Simulation summary

- NaTaMoO6 in Ima2, ion: Na, by: vacancy: the learned potential PET-MAD (on structures that it relaxed and DFT didn't) migration barrier for Na by vacancies, by a learned potential 0.18 eV, migration barrier for Na by vacancies in all three directions, by a learned potential 0.23 eV
- SnNa$_{2}$F$_{6}$ in P4$_{2}$/mnm, tetragonal, ion: Na, by: vacancy: the learned potential PET-MAD (on structures that it relaxed and DFT didn't) migration barrier for Na by vacancies, by a learned potential 0.52 eV, migration barrier for Na by vacancies in all three directions, by a learned potential 0.56 eV
- Na3BaYO4 in Cm, ion: Na, by: vacancy: the learned potential PET-MAD (on structures that it relaxed and DFT didn't) migration barrier for Na by vacancies, by a learned potential 0.27 eV
- BeNa$_{2}$F$_{4}$ in Fd$\bar{3}$m, cubic, ion: Na, by: vacancy: the learned potential PET-MAD (on structures that it relaxed and DFT didn't) migration barrier for Na by vacancies, by a learned potential 0.20 eV, migration barrier for Na by vacancies in all three directions, by a learned potential 0.20 eV
- Na4SnS4 in P-421c, ion: Na, by: vacancy: the learned potential PET-MAD (on structures that it relaxed and DFT didn't) migration barrier for Na by vacancies, by a learned potential 0.08 eV, migration barrier for Na by vacancies in all three directions, by a learned potential 0.32 eV
- GaNaF$_{4}$ in Cmcm, orthorhombic, ion: Na, by: vacancy: the learned potential PET-MAD (on structures that it relaxed and DFT didn't) migration barrier for Na by vacancies, by a learned potential 0.51 eV